| Compound | Space group | System | Functional | Remark | Result |
|---|---|---|---|---|---|
| α-cristobalite SiO2(101) with 4.9 single silanols per nm² | - | band of the Si-O stretch of OH bonded to Si (mixed with the bend of OH bonded to Si; motion of the slab's own bonds; 5 modes per cell) at the reacting site before the step Hf-O-H* + AlMe3 → Hf-O-AlMe2* + CH4 (earlier: HfCl4 binds at O-H and loses Cl as HCl, then H2O replaces the grafted group's Cl with OH, releasing HCl (three times)), 1.6 nm² cell | rev-vdW-DF2 | not checked against measurements | IR intensity per cell from the dynamic dipole normal to the surface 260 km/mol |
| cubic nickel monoaluminide (NiAl) | Pm3̄m, cubic | Ca diffusion by exchange with a vacancy, replacing aluminum, with an aluminum-site vacancy as its partner | PBEsol on r2SCAN geometries | not checked against measurements; in the lowest pair an atom of Ni has filled the Al vacancy and left its own site empty | vacancy–solute binding energy, positive for attraction 0.65 eV |
| surface step MoI₄* + Si* → MoI₃* + SiI* on the Si-terminated Mo₃Si(110) surface carrying 8.9 preadsorbed Si per nm² | - | surface cell area 1.35 nm² | rev-vdW-DF2 | - | Mo-I separation at the saddle point for the dissociating bond 3.49 Å; I–Si distance in the transition state, forming bond 2.77 Å; abs(ν_imag) at the TS, rigid slab 50 1/cm; net Bader charge of the adsorbate at the transition state -0.40 e; zero-point energy correction to the forward activation energy -0.01 eV |
| reaction Ru(CH3C(O)CC(CH3)O)(acac)* → Ru(acac)* + CH3C(O)CC(CH3)O* on Al-terminated RuAl(100) | - | acac: acetylacetonate | rev-vdW-DF2 | this method missed its lab check | barrier height from the adsorbed reactant to the transition state 1.27 eV |
| a Si vacancy near the interface of HfO2/SiO2 on Si0.75Ge0.25(001) strained to Si | - | 7.3 Å into the Si0.75Ge0.25 from interface 4, the lower (001) face of Si0.75Ge0.25 against SiO2, at a site bonded to 1 Ge + 3 Si | TASK | one site in one model; a nearby site is lower; a lower state of another sort isn't counted; includes a wider rearrangement of the stack; not converged with the cell's size; the same calculation in HSE06 missed its lab check | Hubbard U of the defect level, U_eff, with q = -1 as the middle charge state 0.30 eV |
| gaseous SiF3Br | - | name: bromotrifluorosilane | binary-encounter-Bethe (BEB) theory on G0W0 levels//ωB97X-D3(BJ) | not checked against measurements | peak position of the electron-impact ionization cross section 92 eV |
| monoclinic zirconia | - | defect pair of a Cl substitutional on O and a Hf substitutional on Zr (ClO–HfZr), charge 0, spin 1/2, on the O site with 3 Zr at a mean 2.09 Å, about C1 symmetry, nucleus: Zr with 6 O at 2.10 to 2.27 Å and 1 Cl at 2.44 Å, with the most spin | hybrid DFT (HSE06) | not checked against measurements | CQ(⁹¹Zr) -25.6 MHz; quadrupolar asymmetry parameter ηQ 0.20 |
| outward migration of sulfur at Mo(111) | - | 1.9 S atoms/nm², from the most stable site 2.15–4.3 Å below the surface to the most stable surface site | r2SCAN+rVV10 on rescaled rev-vdW-DF2 geometries | not checked against measurements; metastable, as a structure with a displaced host atom lies over 1 eV lower; the saddle leads to a state with a displaced host atom; not the effective barrier, as the route passes a lower minimum that would trap the atom | energy of the saddle point relative to the starting site, without zero-point energy 0.69 eV |